First-principles data

When ordered Zn0.5Hg0.5PbS2 (space group P-42m, No. 111) is calculated with HSE06, the density is 5.851 g/cm³, the mean distance to the nearest neighbour is 2.528 Å, the lattice constant a is 6.020 Å, the lattice constant c is 6.333 Å and the mean distance from the Pb site to its 4 nearest neighbours is 2.836 Å.
When Si4Ge2SnC (space group Cm, No. 8) is calculated with r²SCAN, the density is 4.020 g/cm³, the mean distance to the nearest neighbour is 2.187 Å, the lattice constant a is 13.36 Å, the lattice constant b is 3.804 Å, the lattice constant c is 6.324 Å and the β of the conventional cell is 93.38 °.
We ran r²SCAN on Zr6AuGa (space group Pm-3, No. 200) and found that its density is 8.142 g/cm³, its mean distance to the nearest neighbour is 2.816 Å, its lattice constant a is 5.496 Å and its mean distance from the Au site to its 12 nearest neighbours is 3.069 Å.
We ran r²SCAN on Ba4Cd2Bi3As (space group Cm, No. 8) and found that its density is 6.373 g/cm³, its mean distance to the nearest neighbour is 3.118 Å, its lattice constant a is 18.19 Å, its lattice constant b is 4.912 Å, its lattice constant c is 8.607 Å and its β of the conventional cell is 90.49 °.
We ran r²SCAN on SrPt2Cd3 (space group P6/mmm, No. 191) and found that its density is 10.24 g/cm³, its mean distance to the nearest neighbour is 2.887 Å, its lattice constant a is 5.876 Å, its lattice constant c is 4.418 Å and its mean distance from the Cd site to its 8 nearest neighbours is 2.862 Å.
We ran PBEsol on Ru2O3 (space group C2/c, No. 15) and found that its density is 8.100 g/cm³, its mean distance to the nearest neighbour is 1.996 Å, its lattice constant a is 9.001 Å, its lattice constant b is 4.827 Å, its lattice constant c is 5.641 Å and its β of the conventional cell is 123.2 °.
When CuGa2AsS2 (space group I-4m2) is calculated with r²SCAN, the density is 4.740 g/cm³, the mean distance to the nearest neighbour is 2.333 Å, the lattice constant a is 3.843 Å, the lattice constant c is 16.23 Å and the mean distance from the S site to its 4 nearest neighbours is 2.322 Å.
We ran PBEsol on Zn5Ge (space group C2/m, No. 12) and found that its density is 7.367 g/cm³, its mean distance to the nearest neighbour is 2.621 Å, its lattice constant a is 8.440 Å, its lattice constant b is 3.854 Å, its lattice constant c is 5.919 Å and its β of the conventional cell is 110.7 °.